C12H8FN2O2V [P-1, no. 2] was studied in r2SCAN+rVV10, where its E_form equals -0.40 eV per atom.
Within r²SCAN, KBa2AcF8 [I-4m2] is found to have a principal EFG component Vzz at the K site of -0.42 ×10²¹ V/m², a K quadrupolar asymmetry parameter ηQ of 0.00, a magnitude of the K quadrupole coupling constant of 0.610 MHz, a frequency of the uppermost K NQR line of 0.305 MHz, a principal EFG component Vzz at the Ac site of 2.45 ×10²¹ V/m² and an Ac quadrupolar asymmetry parameter ηQ of 0.00.
Within r²SCAN, C15 CaAl2 is found to have an interband ε2 at 3 eV of 12 and an interband ε2 at 5 eV of 4.6.
Within r²SCAN, V2CoB2 [P4/mbm, no. 127] is found to have a magnetic moment per atom of 0.48 Bohr magnetons per atom.
Within r²SCAN, Y3FeGa3Ge2 [P-62m] is found to have a ρλ product along the least favorable axis of 384 ×10⁻¹⁶ Ω m².
Within r²SCAN, Sr3Ni2Zn4 [C2/m, no. 12] is found to have an electron occupation of the 3d subshell per nickel atom of 9.2, a band center ε_3d − EF of occupied Ni states of -1.40 eV, an electron occupation of the 3d subshell per zinc atom of 10 and a band center ε_3d − EF of occupied Zn states of -7.33 eV.
C21H14BrFO2S [P-1] was studied in r2SCAN+rVV10 shifted to the HSE06 gap, where its photon energy hν at the 1 per micron onset of direct absorption equals 3.34 eV, its theoretical absorption onset relative to the band gap equals 0.04 eV, its photon energy hν at the 10 per micron onset of direct absorption equals 3.47 eV, its α_dir(589 nm) equals 0.00 per μm and its photovoltaic efficiency limit of a 0.5 μm film from direct optical transitions equals 2.1 %.
Within r2SCAN+rVV10, BaBi3 [Cmcm, no. 63] is found to have a 400–700 nm absorption cross section per volume of a sphere in water in the small-particle limit of 27 μm²/μm³ and a 700–1350 nm absorption cross section per volume of a sphere in water in the small-particle limit of 3.5 μm²/μm³.